Computed values

1. Y₂CuGa₂ (201̄) surface [C2/m], outermost layer Y, subsurface YGa: DFT (r2SCAN) vacuum work function 3.11 eV
2. Ge4Te3S [P2/c], (010) surface, ending in Te over Ge2S, from the bulk band edges: r2SCAN+rVV10 ionisation energy 4.64 eV
3. InVO₄ [Cmcm], vanadium-on-indium antisite defect: r2SCAN with HSE06 band edges luminescence band width at 300 K for capture of a hole by the defect with charge 0 0.57 eV
4. K₂CaZr(C₂O₄)₄·8H₂O (100) surface [I4̄], outermost layer O, subsurface O (out of 3 O), C, a half-occupied layer of H, C, 2 O (out of 3 O), O, 2 H, 2 O and O, from the bulk band edges: r2SCAN+rVV10 EA 3.82 eV
5. baddeleyite-type HfO₂, titanium-scandium pair (Ti_Hf–Sc_Hf): hybrid DFT (HSE06) (remark: the host may rearrange around Sc_Hf(+1)) pairing energy for (Sc_Hf-Ti_Hf)²⁺ formed from Sc_Hf⁺ + Ti_Hf⁺ (isolated defects minus complex) 0.03 eV
6. CuMg₂GaSe₄ [I4̄2m], magnesium-on-gallium antisite defect (Mg_Ga): r2SCAN with HSE06 band edges (remark: further charges may be stable) E_ZPL (electron capture, initial charge 0) 1.70 eV, relaxation energy for electron capture in charge state 0 0.10 eV, PL peak position for radiative electron capture by the 0 charge state 1.60 eV, full width at half maximum of the emission band at 300 K for electron capture at charge 0 0.17 eV
7. delta′-SrSiO3 [P21/c], interstitial Si, in the growth that favours it most: r2SCAN with HSE06 band edges defect formation energy at the valence band maximum (q = +4) -9.17 eV, defect formation energy at the valence band maximum (q = +3) -5.65 eV, defect formation energy at the valence band maximum (q = +2) -3.42 eV, defect formation energy at the valence band maximum (q = +1) 0.89 eV, defect formation energy at the valence band maximum (q = 0) 5.33 eV, defect formation energy at the valence band maximum (q = -1) 10.13 eV
8. Ti₂Rh₂SbAs [Pm], nitrogen dopant on an arsenic site (N_As), site at 0.25 0 0.24, multiplicity 1, Wyckoff letter a: r2SCAN with HSE06 band edges E(0/−) - E_VBM 0.31 eV, E_CBM - E(0/−) 1.19 eV, E(−/2−) - E_VBM 0.80 eV, E_CBM - E(−/2−) 0.70 eV, E(2−/3−) - E_VBM 0.93 eV, E_CBM - E(2−/3−) 0.56 eV
9. monazite-type SrSeO₄, lithium dopant on a strontium site (Li_Sr), chemical potential limit: equilibrium with host decomposition phases: r2SCAN with HSE06 band edges defect formation energy E^f for a mid-gap Fermi level 1.29 eV
10. BaNiO₂ (110) surface [Cmcm], outermost layer Ba, subsurface O: r2SCAN+U mean in-plane tensile surface stress 1.4 N/m
11. Sr₃Se₂S (101̄0) surface [P3̄m1], outermost layer Se (out of SrSe), subsurface Sr (out of SrSe) and SrS: r2SCAN+rVV10 outward displacement of the outermost Se atoms relative to the slab centre -0.18 angstrom
12. orthorhombic BiSbSe₃, nickel dopant on an antimony site (Ni_Sb): r2SCAN+rVV10 with HSE06 band edges no. of unpaired e⁻ (charge +1) 0.00, no. of unpaired e⁻ (charge 0) 1, no. of unpaired e⁻ (charge -1) 2